Calculated properties

LiCuSi₂B₁₂ [Cc] | DFT (r2SCAN) | enthalpy of formation -0.10 eV/atom
V₂Al₅Ge [P-4m2] | DFT (r2SCAN) | net magnetic moment μ 0.00 μ_B/atom
PtWO₄ [P4₂/m] | r2SCAN+U | average volume per atom 18.2 Å³/atom
Na2SbAsO6 [Imma] | hybrid DFT (HSE06) | theoretical band-gap energy 3.08 eV
CuNi₂Te₂ [Pmm2] | DFT (r2SCAN) | elastic shear modulus 39 GPa | Young modulus 102 GPa
Ti₂₉N₃₀ [P4/m] | DFT (r2SCAN) | net magnetic moment μ 0.00 μ_B/atom
Sn₁₄Te₁₃S [R-3] | HSEsol | theoretical band-gap energy 0.00 eV
KCuIr₂S₄ [P-3m1] | DFT (r2SCAN) | enthalpy of formation -0.62 eV/atom
Y₂Co₂O₇ [Fd-3m] | hybrid DFT (HSE06) | theoretical band-gap energy 2.14 eV
BaCo₂F₆ [Fm-3m], ion: F, by: vacancy, directions: 3 | HSE06 (on a learned potential's structures, which DFT didn't relax again where its forces were small, with any size correction from that potential's own relaxations, and in HSE06's lattice) | activation energy for fluorine migration in all three dimensions by the vacancy mechanism, calculated with HSE06 0.35 eV
AuBe5-type UNi₅ | DFT (r2SCAN) | incompressibility 189 GPa
Tl₆Cd₂Br₃Cl₇ [Cm] | r2SCAN+rVV10 | enthalpy of formation -1.17 eV/atom
(21-31)-oriented YNi₃Cu₂ surface [P6/mmm], NSP calculation | DFT (r2SCAN) | work function φ 4.18 eV
(11-20)-oriented Sr₃Pt₂ surface [R-3] | DFT (r2SCAN) | γ_surf 0.62 J/m2
(10-13)-oriented Ta₂C surface [P3m1] | DFT (r2SCAN) | γ_surf 2.91 J/m2
Li₂HgSnTe₄ [I-42m] | r2SCAN+rVV10 | net magnetic moment μ 0.00 μ_B/atom
CuPdVO₆ [P-42₁m] | r2SCANh | enthalpy of formation -1.18 eV/atom
(010)-oriented IrSiP surface [Pmn2₁] | DFT (r2SCAN) | work function φ 5.46 eV
CsNb₃O₆ [R-3] | r2SCAN+rVV10 | mean sound velocity (Debye average) 2.53 km s⁻¹ | highest acoustic velocity v_max over all propagation directions 7.76 km s⁻¹ | lowest elastic wave velocity along any direction 1.36 km s⁻¹ | Zac (polycrystalline) 26.1 MRayl | κ_min (Cahill, 300 K) 0.83 W/m-K
LaScSe₃ [Pnma] | r2SCAN+rVV10 | net magnetic moment μ 0.00 μ_B/atom
NaScSi₂O₆ [C2/c] | DFT (PBEsol) | enthalpy of formation -2.97 eV/atom
hexagonal Dy₂O₃ | a search for hops corrected in HSE06 (with a learned potential, which alone relaxed some or all structures) | 3D migration barrier of interstitial H (HSE06) 0.69 eV
(104)-oriented WMoO₆ surface [P-1] | r2SCAN+U+rVV10 | γ_surf 0.61 J/m2
Be2GeCN4 [I-4] | DFT (r2SCAN) | elastic shear modulus 203 GPa | Young modulus 482 GPa
(111)-oriented NiPb surface [P4/nmm], NSP calculation | DFT (r2SCAN) | work function φ 3.83 eV
chalcopyrite AgAlS₂ [I-42d], P_{S} | r2SCAN, against HSE06's band edges | defect donor level below the conduction band edge 2.69 eV | dopant acceptor ionization energy EA − EV 1.55 eV | trap depth of the deepest defect level, relative to the nearest band edge 1.55 eV
La₁₂NiBi₆Se₅ [C2/m] | DFT (r2SCAN) | average volume per atom 32.5 Å³/atom
(NH₄)₂C₄O₄ [C2/m] | r2SCAN+rVV10 | net magnetic moment μ 0.00 μ_B/atom
beta-InSe [P6₃/mmc] | rev-vdW-DF2 | net magnetic moment μ 0.00 μ_B/atom
(213)-oriented B₂SO₆ surface [I4/m] | r2SCAN+rVV10 | γ_surf 0.13 J/m2
Pt₅Ga₃ [Cmmm], V_{Pt}× | DFT (r2SCAN) | total magnetic moment change ΔM upon vacancy formation 0.00 μ_B
CuZr₂N₂S₂ [P2/m], NSP calculation | DFT (r2SCAN) | enthalpy of formation -1.39 eV/atom